HSE gives Al on Si's site next to interstitial Fe in diamond cubic Si [Fd-3m] (charge 0, spin 3/2, about Cs symmetry, nucleus: Fe with 9 Si at 2.45 to 2.80 Å and 1 Al at 2.46 Å, part of the defect and with the most spin) a Voronoi spin population of the atom of 2.771 electrons, a s-orbital spin population in the atom's PAW sphere of 0.016 electrons, a site-projected net spin of p character (PAW sphere) of 0.015 electrons and a d-orbital spin population in the atom's PAW sphere of 2.710 electrons.
DD-PBE0 on HSE06 geometries gives a Ge substitutional on N (GeN) in beta-silicon nitride [P6₃/m, #176] (charge +2, spin 1/2, on the N site with 3 Si at a mean 1.73 Å, about C1 symmetry, nucleus: Si with 3 N at 1.69 to 1.72 Å and 1 Ge at 2.23 Å, 2.23 Å from the atom with the most spin) (remark: this charge is never the stable one) a Voronoi spin population of the atom of 0.031 electrons.
DD-PBE0 on HSE06 geometries predicts that a defect pair of a B substitutional on Ge and a Si vacancy defect (BGe–VSi) in zinc blende Si₀.₅Ge₀.₅ [F-43m, #216] (an ordered alloy, charge 0, spin 1/2, about Cs symmetry, nucleus: Si with 4 Ge at 2.40 to 2.41 Å, 6.08 Å from the atom with the most spin, mean of 2 alike) has a Voronoi spin population of the atom of 0.020 electrons.
PBEsol on HSE06 geometries gives a Mo substitutional on Hf (MoHf) in monoclinic hafnia (charge +1, spin 1/2, about C1 symmetry, nucleus: Mo with 7 O at 1.89 to 2.26 Å, part of the defect and with the most spin) a Voronoi spin population of the atom of 0.760 electrons.
r2SCAN on HSE06 geometries gives a Si substitutional on Hf (SiHf) in ordered Hf₀.₅Zr₀.₅O₂ [Pc, #7] (polar orthorhombic phase, Hf and Zr in alternate (001) planes, charge -1, spin 1/2, about C1 symmetry, nucleus: Si with 3 O at 1.67 to 1.70 Å, part of the defect and with the most spin) a Voronoi spin population of the atom of 0.599 electrons.
HSE predicts that a Mn substitutional on Ga (MnGa) in gallium nitride (GaN) (charge 0, spin 2, about C3v symmetry, nucleus: Ga with 4 N at 1.93 to 1.96 Å, 3.19 Å from the atom with the most spin, mean of 6 alike) has a Voronoi spin population of the atom of 0.010 electrons, a s-orbital spin population in the atom's PAW sphere of 0.003 electrons, a site-projected net spin of p character (PAW sphere) of 0.004 electrons and a d-orbital spin population in the atom's PAW sphere of 0.003 electrons.
r2SCAN on HSE06 geometries gives a carbon–silicon divacancy (VC–VSi) in 3C-silicon carbide [F-43m, #216] (3C polytype, charge -1, spin 1/2, about Cs symmetry, nucleus: Si with 4 C at 1.88 to 1.89 Å, 4.62 Å from the atom with the most spin) a Voronoi spin population of the atom of 0.005 electrons.
r2SCAN on HSE06 geometries predicts that a C substitutional on Al (CAl) in aluminum nitride (AlN) (charge 0, spin 1/2, about Cs symmetry, nucleus: Al with 4 N at 1.87 to 1.94 Å, 2.76 Å from the atom with the most spin, mean of 2 alike) has a Voronoi spin population of the atom of 0.010 electrons.